[r²SCAN] polar orthorhombic (Pca21) Hf₀.₅Zr₀.₅O₂ with Al on 6.25% of the cation sites and Ta on 6.25% of the cation sites, (001) film with εxx = εyy = -2% in the film plane, one quasirandom Hf₁₄Zr₁₄Al₂Ta₂O₆₄ supercell, monodomain, index 1 for the long axis, index 3 for the polarization direction relative to fluorite (remark: not checked against measurements): effective piezoelectric coefficient d33,f of a clamped film along the film normal = -1.75 pm/V
[transition-state theory with Eckart tunneling on CCSD(T)//ωB97X-D3(BJ)] gas-phase reaction CH3C(O)OH + Si(NH2)4 → NH3 + Si(NH2)3(OC(O)(CH3)), second reactant: a molecular model of an amino group; surface modeled: silicon nitride (remark: not checked against measurements; overstated, as the saddle lies below the reactants): log₁₀[k∞(100 °C)/(cm³ molec⁻¹ s⁻¹)] = -13.6, log₁₀[k∞(200 °C)/(cm³ molec⁻¹ s⁻¹)] = -13.9, log₁₀[k∞(300 °C)/(cm³ molec⁻¹ s⁻¹)] = -14.1, log₁₀[k∞(400 °C)/(cm³ molec⁻¹ s⁻¹)] = -14.2
[HSE06 on r²SCAN geometries] amorphous InGaZnO₄ with a low mass density of 5.24 g cm⁻³, Ga atom (neighbours O at 1.87, 1.96, 2.13 and 2.21 Å; nearest metal Zn at 3.02 Å; 1.76 Å from the defect) with the most spin in its sphere at an O vacancy (charge +1; the missing O was bonded to 2 Ga and 1 Zn; nearest metals Ga at 1.8 Å, Zn at 2.1 Å, Ga at 2.5 Å, In at 3.4 Å and In at 3.7 Å) (remark: a learned potential made the glass; this form is never the stable one in HSE06): s-orbital spin population in the atom's PAW sphere = 0.181 electrons, p-projected spin density integrated over the atomic PAW sphere = 0.108 electrons, on-site d spin population (PAW sphere) = 0.001 electrons
[transition-state theory on r²SCAN+rVV10 (no better than guessing on published processes)] bare Cu(111) vs. β-Si₃N₄(0001) (6.0 nm⁻² OH, 6.0 nm⁻² NH), initial uptake of HfCl4 after the inhibitor acetylacetone (enol) (100 Pa; a full layer wherever it stays), precursor pressure of 10 Pa (remark: this method missed its lab check on sticking probabilities; first steps on ideal surfaces, not a film's selectivity; the slab has a lower form; this approach missed its lab check on selectivity; uptake on Cu(111) may be too high; uptake on hydroxylated Si3N4 may be too low): log10 of the uptake rate ratio, Cu(111) versus hydroxyl-terminated Si₃N₄, 350 °C = 6.2
[HSE06] MgO in Fm-3m, Li on Mg's site, charge -1: Li self-force constant (same in all directions) = 3.6 eV/Å²
[r²SCAN+rVV10 on r²SCAN geometries] an extra Ga atom in hydrogenated amorphous silicon nitride (SiN:H) with 20% H, charge +1, Fermi level at mid-gap, mean over cells' lowest sites (remark: not checked against measurements; the glass is a bond-switching model; the guest binds to a flaw of the glass in some cells): E_sol (ref. bulk Ga) = 1.06 eV, solution energy referenced to the isolated Ga atom = -1.98 eV
[transition-state theory on rev-vdW-DF2//r²SCAN+rVV10] non-crystalline HfO₂ with 6.7 surface OH groups per square nanometer, reaction O-H* + WF6 → O-WF5* + HF, at a gas pressure of 10 Pa, in a 1.19 nm² simulation cell (remark: this method missed its lab check on sticking probabilities; a higher saddle may lie on the way; a lower path may exist; includes a rearrangement of the surface; one patch of a glass that a learned potential made): activation energy of the reaction from the adsorbed state, from the local Arrhenius slope at 250 °C = 0.92 eV, lg(k/s⁻¹) for the reaction starting from the adsorbed state, 250 °C = 3.9
[r²SCAN ΔSCF on r²SCAN+rVV10 geometries] pristine RuAl(110), surface Al atom (bonded to 6 Ru and Al, and to F of the adsorbate; 0.2 Å above the adsorbate-free surface's top heavy atom; one of 2 alike) beside intact adsorbed MoF6, adsorption density 1.00 nm⁻² (remark: its lab check passed, but had no case like this; partly dissociated, with a bond stretched by over 18%; at best metastable, as a reacted form is lower): binding energy offset of the aluminum 2p3/2 photoemission peak from the substrate's own peak = 0.73 eV, Al 2p3/2 BE shift from the substrate line (initial-state part only) = 0.76 eV, final-state (screening) contribution to the Al 2p3/2 binding energy shift from the substrate line = -0.03 eV